First-principles data

tetragonal ZrTiCu [P4/nmm]
functional: SevenNet-l3i5 (machine-learned potential)
elastic constant C44: 47.26 GPa
Poisson's ratio (Hill average): 0.364
longitudinal speed of sound in a polycrystal: 4.884 km/s
transverse speed of sound in a polycrystal: 2.258 km/s
elastic Debye temperature: 293.9 K

cubic AgPd2Zn [Fm-3m], started as Fm-3m
functional: DFT-r2SCAN
elastic constant C44: 58.92 GPa
Poisson's ratio (Hill average): 0.417

La6CoSn2 [P-62m]
functional: PET-OMat-S (machine-learned potential)
elastic constant C44: 11.26 GPa
Poisson's ratio (Hill average): 0.371
longitudinal speed of sound in a polycrystal: 2.903 km/s
transverse speed of sound in a polycrystal: 1.314 km/s
elastic Debye temperature: 140.7 K

Hf2OsIn [P4/mmm]
functional: SG4
elastic constant C44: 46.60 GPa
Poisson's ratio (Hill average): 0.314
longitudinal speed of sound in a polycrystal: 3.869 km/s
transverse speed of sound in a polycrystal: 2.014 km/s
elastic Debye temperature: 250.7 K

rhombohedral BiGaCl6 [R-3], on the lattice of BiAlCl6
functional: PET-OMat-S+D3(BJ) (machine-learned potential)
elastic constant C44: 27.44 GPa
Poisson's ratio (Hill average): 0.274
longitudinal speed of sound in a polycrystal: 3.817 km/s
transverse speed of sound in a polycrystal: 2.131 km/s
elastic Debye temperature: 244.7 K

tetragonal URuAl5 [P4/mmm]
functional: MACE-MPA-0 (machine-learned potential)
remark: not the ground state
elastic constant C44: 87.76 GPa
Poisson's ratio (Hill average): 0.214
longitudinal speed of sound in a polycrystal: 5.788 km/s
transverse speed of sound in a polycrystal: 3.492 km/s
elastic Debye temperature: 437.3 K

hexagonal Mn5Ni [P-62m]
functional: SevenNet-l3i5 (machine-learned potential)
elastic constant C44: 64.23 GPa
Poisson's ratio (Hill average): 0.395
longitudinal speed of sound in a polycrystal: 7.391 km/s
transverse speed of sound in a polycrystal: 3.078 km/s
elastic Debye temperature: 465.9 K

Ni7Al [Fm-3m]
functional: DFT-r2SCAN
elastic constant C44: 139.6 GPa
largest spin moment on one atom: 0.792 μB
Poisson's ratio (Hill average): 0.296
longitudinal speed of sound in a polycrystal: 6.253 km/s
transverse speed of sound in a polycrystal: 3.365 km/s
elastic Debye temperature: 506.8 K

trigonal Rb2NaTa3O9 [P-3m1], on the lattice of K2NaTa3O9
functional: MACE-MPA-0 (machine-learned potential)
elastic constant C44: 136.1 GPa
Poisson's ratio (Hill average): 0.250
longitudinal speed of sound in a polycrystal: 6.865 km/s
transverse speed of sound in a polycrystal: 3.963 km/s
elastic Debye temperature: 558.0 K

rhombohedral CoPdS3 [R3c]
functional: PET-OMAD-S (machine-learned potential)
elastic constant C44: 58.43 GPa
Poisson's ratio (Hill average): 0.336
longitudinal speed of sound in a polycrystal: 5.925 km/s
transverse speed of sound in a polycrystal: 2.945 km/s
elastic Debye temperature: 397.1 K

tetragonal HfRhIn5 [P4/mmm]
functional: PET-OMat-S (machine-learned potential)
elastic constant C44: 32.94 GPa
Poisson's ratio (Hill average): 0.340
longitudinal speed of sound in a polycrystal: 3.598 km/s
transverse speed of sound in a polycrystal: 1.772 km/s
elastic Debye temperature: 210.9 K

trigonal TaMo2Si2C5 [P3m1]
functional: PET-OMAD-S (machine-learned potential)
elastic constant C44: 17.89 GPa
Poisson's ratio (Hill average): 0.391